r2SCAN meta-GGA run on CuInAl3GaO8 in R3m, -1.5% biaxial strain in the (0001) plane finished: strain energy per atom = 4.982 meV per atom, average in-plane normal stress (+ tensile, − compressive) = -5.373 GPa
MACE-MPA-0 (machine-learned potential) run on tetragonal Au4V in I4/mmm, under biaxial strain of +1.5% in the (001) plane finished: strain energy per atom = 2.418 meV per atom, average in-plane normal stress (+ tensile, − compressive) = 1.407 GPa
vdW-DF-cx run on SrSnO3 in Imma, +2.25% shear strain between [010] and [100] finished: strain energy per atom = 0.800 meV per atom, shearing stress = 0.872 GPa
AM05 run on B19 MoRh in Pmma, +2.4% uniaxial strain along [010] (remark: doubtful) finished: strain energy per atom = 11.45 meV per atom
PET-MAD-S 1.6 (machine-learned potential) run on orthorhombic ordered Mg0.75Zn0.25O in Cmmm, under biaxial strain of -1% in the (001) plane finished: strain energy per atom = 2.247 meV per atom, average in-plane normal stress (+ tensile, − compressive) = -3.871 GPa
GGA-PBEsol run on hexagonal GaInO3 in P6_3/mmc, applied [0001]–[11-20] shear of +0.75% finished: strain energy per atom = 0.188 meV per atom, shearing stress = 0.696 GPa
WC run on cubic VAu3Se4 in P-43m, under biaxial strain of +0.75% in the (110) plane finished: strain energy per atom = 0.457 meV per atom, average in-plane normal stress (+ tensile, − compressive) = 0.402 GPa
rSCAN run on rhombohedral AlGaPAs in R3m, -3% strain along [0001], no Poisson relaxation finished: strain energy per atom = 10.66 meV per atom, uniaxial stress (+ tensile, − compressive) = -5.321 GPa
GGA-PBEsol run on trigonal In2Ga4PSb5 in P3m1, under biaxial strain of -1.2% in the (11-20) plane finished: strain energy per atom = 2.603 meV per atom, average in-plane normal stress (+ tensile, − compressive) = -1.192 GPa
r2SCAN meta-GGA run on ScInS2 in R-3m, -1% biaxial strain in the (0001) plane finished: strain energy per atom = 1.761 meV per atom, average in-plane normal stress (+ tensile, − compressive) = -1.152 GPa
MACE-MPA-0 (machine-learned potential) run on monoclinic ordered Sr0.5Ca0.5N2 in C2, +2% strain along [010], no Poisson relaxation finished: strain energy per atom = 1.528 meV per atom, uniaxial stress (+ tensile, − compressive) = 1.522 GPa
PET-OMat-S (machine-learned potential) run on rhombohedral AlGa2BP4 in R3m, under biaxial strain of -1.5% in the (11-20) plane finished: strain energy per atom = 5.282 meV per atom, average in-plane normal stress (+ tensile, − compressive) = -3.063 GPa
rMS-RPBEl run on BeZnSeTe in Pmm2, +1.5% uniaxial strain along [001] finished: strain energy per atom = 1.147 meV per atom, uniaxial stress (+ tensile, − compressive) = 1.004 GPa
optB88-vdW run on trigonal PtHfS4 in P-3m1, under biaxial strain of +1% in the (0001) plane finished: strain energy per atom = 2.437 meV per atom, average in-plane normal stress (+ tensile, − compressive) = 1.853 GPa
GGA-PBEsol run on Sr2CdO3 in Imm2, +2.4% biaxial strain in the (001) plane finished: strain energy per atom = 10.11 meV per atom, average in-plane normal stress (+ tensile, − compressive) = 4.216 GPa
GFN1-xTB (tight binding) run on β-elemental tin, under biaxial strain of -1.2% in the (100) plane (remark: doubtful) finished: strain energy per atom = -95.56 meV per atom, average in-plane normal stress (+ tensile, − compressive) = 1.233 GPa
DFT-LDA run on trigonal GaGeO3 in P-31m, -3.6% strain along [11-20], no Poisson relaxation finished: strain energy per atom = 14.61 meV per atom, uniaxial stress (+ tensile, − compressive) = -10.95 GPa
r2SCAN meta-GGA run on orthorhombic ZnInTlSiTe4 in I222, under uniaxial strain of +1.5% in the [100] direction finished: strain energy per atom = 1.172 meV per atom, uniaxial stress (+ tensile, − compressive) = 0.813 GPa
r²SCAN+D3(BJ)-ATM run on rhombohedral AgMgCl3 in R-3, under biaxial strain of +4.5% in the (0001) plane, other dimensions fixed finished: strain energy per atom = 24.22 meV per atom, average in-plane normal stress (+ tensile, − compressive) = 2.941 GPa
PET-OMat-S (machine-learned potential) run on orthorhombic RuZr2Si2 in Immm, under uniaxial strain of +0.5% in the [001] direction finished: strain energy per atom = 0.332 meV per atom, uniaxial stress (+ tensile, − compressive) = 1.266 GPa
DFT-LDA run on trigonal Ga2In2As3Sb in P3m1, under biaxial strain of +1% in the (0001) plane, other dimensions fixed finished: strain energy per atom = 2.255 meV per atom, average in-plane normal stress (+ tensile, − compressive) = 1.336 GPa
r2SCAN meta-GGA run on monoclinic Tl2HSeBr in P2_1/m, under biaxial strain of +1.2% in the (001) plane finished: strain energy per atom = 0.465 meV per atom, average in-plane normal stress (+ tensile, − compressive) = 0.211 GPa
PET-OMAD-S (machine-learned potential) run on tetragonal HfCu2MgTe4 in I-42m, under biaxial strain of -2% in the (001) plane finished: strain energy per atom = 3.141 meV per atom, average in-plane normal stress (+ tensile, − compressive) = -0.879 GPa
GGA-PBEsol run on monoclinic ordered Mg0.5Zn0.5O in C2/m, -3% strain along [010], no Poisson relaxation finished: strain energy per atom = 9.765 meV per atom, uniaxial stress (+ tensile, − compressive) = -10.23 GPa
PET-OMat-S (machine-learned potential) run on YSH in P63/mmc, -1% biaxial strain in the (11-20) plane finished: strain energy per atom = 2.042 meV per atom, average in-plane normal stress (+ tensile, − compressive) = -2.111 GPa
PET-MAD-S 1.6 (machine-learned potential) run on tetragonal CdMgSi2P4 in I-4, under biaxial strain of +2.4% in the (001) plane, other dimensions fixed finished: strain energy per atom = 12.64 meV per atom, average in-plane normal stress (+ tensile, − compressive) = 3.778 GPa
r²SCAN+D3(BJ) run on tetragonal Hf3Te2 in I4/mmm, under biaxial strain of +1.5% in the (001) plane, other dimensions fixed (remark: doubtful) finished: strain energy per atom = 7.723 meV per atom
MACE-MPA-0 (machine-learned potential) run on In4Sb3Bi in P-43m, +1.5% biaxial strain in the (001) plane finished: strain energy per atom = 2.039 meV per atom, average in-plane normal stress (+ tensile, − compressive) = 0.589 GPa
DFT-LDA run on 3R-molybdenum(IV) selenide, under biaxial strain of +2.4% in the (0001) plane, other dimensions fixed finished: strain energy per atom = 15.67 meV per atom, average in-plane normal stress (+ tensile, − compressive) = 5.313 GPa
r2SCAN meta-GGA run on cubic ordered Hf0.5Zr0.5Mn2 in F-43m, under uniaxial strain of +1% in the [110] direction (remark: doubtful) finished: strain energy per atom = -9.075 meV per atom, uniaxial stress (+ tensile, − compressive) = -2.688 GPa
PET-OMat-S (machine-learned potential) run on half-Heusler PdScSb in F-43m, under biaxial strain of +1% in the (001) plane finished: strain energy per atom = 1.970 meV per atom, average in-plane normal stress (+ tensile, − compressive) = 1.448 GPa
PBEsol+SOC run on ReO3-type tungstia, under biaxial strain of +3.6% in the (111) plane, other dimensions fixed finished: strain energy per atom = 55.41 meV per atom, average in-plane normal stress (+ tensile, − compressive) = 16.69 GPa